With transition-state theory on optB88-vdW//r²SCAN+rVV10 (no better than guessing on published processes), we obtain for the initial uptake of HfCl4 after the inhibitor (dimethylamino)trimethylsilane (100 Pa; a layer with a one-molecule gap in each cell wherever it stays) on clean Cu(111) compared with amorphous TiO2 with an OH density of 4.1 nm⁻² (10 Pa precursor partial pressure) (remark: r2SCAN+rVV10 missed its lab check on sticking probabilities; first steps on ideal surfaces, not a film's selectivity; one patch of a glass that a learned potential made; the limits are for a further step that takes 1 s or no time; this approach missed its lab check on selectivity) a lower limit of log10 of the uptake rate on Cu(111) over that on TiO2 (150 °C) of -8.1, a lower limit of log10 of the uptake rate on Cu(111) over that on TiO2 (250 °C) of -9.6, a lower limit of log10 of the uptake rate on Cu(111) over that on TiO2 (350 °C) of -10.6, a upper limit of log10 of the uptake rate on Cu(111) over that on TiO2 (150 °C) of 0.0, a upper limit of log10 of the uptake rate on Cu(111) over that on TiO2 (250 °C) of 0.0 and a upper limit of log10 of the uptake rate on Cu(111) over that on TiO2 (350 °C) of 0.0.